First-principles data

The (11-20) surface plane of w-boron nitride (7.6 Å thick film) was studied in DFT-PBE (remark: doubtful: it includes the strain energy of another functional's geometry), where its surface energy equals 2.20 J/m2.

The (100) surface of Al3P2As (space group I-4m2) (5.9 Å film) was studied in r2SCAN+D3(BJ) (remark: doubtful: it includes the strain energy of another functional's geometry), where its surface energy equals 1.17 J/m2.

Within DFT (LDA), the (110) surface plane of W2Mo (space group Cmme, #67) (5.1 Å thick film) is found to have a surface energy of 3.62 J/m2.

Within DFT-PBEsol, the (001) surface plane of rock-salt hafnium mononitride (9.0 Å thick film) is found to have a surface energy of 1.79 J/m2.

The (010) surface plane of monoclinic caustic soda (6.7 Å thick film) was studied in DFT-PBE (remark: doubtful: it includes the strain energy of another functional's geometry), where its surface energy equals 0.43 J/m2.

The (110) surface plane of Na2ClF (space group P4/mmm, #123) (5.3 Å thick film) was studied in DFT-PBE, where its surface energy equals 0.08 J/m2.

Within WC, the (10-10) surface plane of NiAs-type chromium monoantimonide (space group P63/mmc, #194) (3.4 Å thick film) (remark: doubtful: it includes the strain energy of another functional's geometry) is found to have a surface energy of 1.18 J/m2.

The (11-20) surface of wurtzite AlSb (space group P63mc) (8.7 Å film) was studied in DFT-r2SCAN, where its surface energy equals 0.58 J/m2.

Within DFT (LDA), the (10-11) surface plane of NiAl (nickel monoaluminide) (space group P6/mmm, #191) (7.6 Å thick film) is found to have a surface energy of 2.62 J/m2.

The (100) surface plane of Si3C2Ge (space group Imm2, #44) (6.5 Å thick film) was studied in DFT (LDA) (remark: doubtful: it includes the strain energy of another functional's geometry), where its surface energy equals 1.75 J/m2.

Within DFT-r2SCAN, the (11-20) surface plane of Hf3ZrCN3 (space group R3m, #160) (4.9 Å thick film) (remark: doubtful: it includes the strain energy of another functional's geometry) is found to have a surface energy of 3.27 J/m2.

The (010) surface plane of ZrTiSi4 (space group Pmmn, #59) (5.4 Å thick film) was studied in DFT-PBEsol (remark: doubtful: it includes the strain energy of another functional's geometry), where its surface energy equals 1.94 J/m2.

The (11-20) surface plane of η-Hf3N2 (space group R-3m, #166) (9.6 Å thick film) was studied in DFT-r2SCAN, where its surface energy equals 2.65 J/m2.

The (100) surface plane of HfW (space group Cmmm, #65) (10.0 Å thick film) was studied in DFT (LDA) (remark: doubtful: it includes the strain energy of another functional's geometry), where its surface energy equals 2.65 J/m2.

Within rev-vdW-DF2, the (0001) surface of beta-Sn3N4 (space group P63/m) (5.2 Å film) (remark: doubtful: it includes the strain energy of another functional's geometry) is found to have a surface energy of 1.67 J/m2.

Within DFT-PBE, the (010) surface plane of LaAu (space group Cmcm, #63) (5.7 Å thick film) (remark: doubtful: it includes the strain energy of another functional's geometry) is found to have a surface energy of 0.88 J/m2.

The (110) surface plane of TaP (tantalum monophosphide) (space group I41md, #109) (5.9 Å thick film) was studied in DFT-PBEsol (remark: doubtful: it includes the strain energy of another functional's geometry), where its surface energy equals 2.61 J/m2.

The (001) surface plane of Ni2GeSi (space group P21/m, #11) (5.7 Å thick film) was studied in DFT (LDA) (remark: doubtful: it includes the strain energy of another functional's geometry), where its surface energy equals 1.81 J/m2.

Within DFT-PBEsol, the (010) surface plane of PdCdO3 (space group Cc, #9) (7.1 Å thick film) is found to have a surface energy of 0.52 J/m2.

Within DFT-PBE, the (11-20) surface plane of Ga3Al2P5 (space group R3m, #160) (5.8 Å thick film) is found to have a surface energy of 0.85 J/m2.

The (010) surface plane of Fe5Ni (space group Cmmm, #65) (12.1 Å thick film) was studied in MEAM (force field), where its surface energy equals 2.32 J/m2.

The (11-20) surface of alpha-GeTe (space group R3m) (8.5 Å film) was studied in DFT-PBE, where its surface energy equals 0.20 J/m2.

The (0001) surface of Ag3As (space group P63/mmc) (9.6 Å film) was studied in PW91 (remark: doubtful: it includes the strain energy of another functional's geometry), where its surface energy equals 0.59 J/m2.

Within r2SCAN+D3(BJ)-ATM, the (100) surface of SrCu2S2 (space group I4/mmm) (11.2 Å film) is found to have a surface energy of 1.10 J/m2.